First-principles data

crystal; symmetry; case; method; remark; result
C6H4Cu2N4S2; P21/c; holes; r²SCAN + SOC; The undoped crystal's own electrons and holes change the coefficient by 10 μV/K or more up to 10¹⁹ per cm³ at 900 K, and the second set's often at heavier doping and lower temperature too. Those values hang on the gap, and on giving electrons and holes the same relaxation time. r2SCAN usually makes a gap too narrow. HSE06 gives these bands a gap of 2.05 eV; "Seebeck coefficient at 900 K (doping 1e+18 per cm³) 515 μV/K; Seebeck coefficient at 900 K (doping 1e+19 per cm³) 570 μV/K; Seebeck coefficient at 900 K (doping 1e+20 per cm³) 384 μV/K; Seebeck coefficient at 900 K (doping 1e+21 per cm³) 190 μV/K"
monoclinic ordered Hg0.5Zn0.5Te; Cm, No. 8; n-type conduction; HSE06 + SOC; -; "Seebeck coefficient at 900 K (doping 1e+18 per cm³) -302 μV/K; Seebeck coefficient at 900 K (doping 1e+19 per cm³) -139 μV/K"